Calculated properties

crystal	symmetry	method	energy gain of the most stable altermagnetic configuration over the lowest non-altermagnetic one [meV per magnetic atom]
CeReCl7	P42/mmc	r²SCAN+U	-16.1
rutile MoO2	P4_2/mnm	r²SCAN+U	-179.0
orthorhombic Gd3RuO7	Cmc2_1	r2SCAN meta-GGA	-1.4
MnScF6	C2/c	r²SCAN+U	-7.0